Calculated properties

Ta3Nb3CN2 [P3] | LAK (remark: doubtful: it includes the strain energy of another functional's geometry) | energy of mixing from TaNbN and TaNbC in the P31m structure: -25.48 meV/atom